compound	symmetry	system	method	remark	surface energy [J/m²]
Co-Ni-Cu compound CoNi4Cu3	P3m1	(11-20) surface plane, d_slab = 3.7 Å	SOGGA	doubtful: it includes the strain energy of another functional's geometry	2.55
Mn-Au-Ga compound MnAu2Ga	Fm-3m	(1 1 0) surface plane, d_slab = 4.5 Å	PBEsol	-	1.00